DFT results

| Compound | Symmetry | Case | Method | Remark | Result |
|---|---|---|---|---|---|
| CdSn₅Te₆ | C2/m | - | MACE-MPA-0 (machine-learned potential) | - | heat of formation -0.31 eV atom⁻¹ |
| AlBiS | Cmc2₁ | - | SCAN | - | DOS near EF (about ±0.2 eV) 0.130 states/eV per atom |
| Ti₃Cr₅ | Im3̄m | in the unit cell of V₃Cr₅ | r²SCAN | doubtful | DOS near EF (about ±0.2 eV) 0.902 states/eV per atom; spin polarisation near the Fermi level -65.23 %; max. atomic spin moment ms 1.787 μ_B |
| epsilon-TeI₄ | - | - | PBEsol+D3(BJ) | - | CBM effective mass 1.17 m₀ |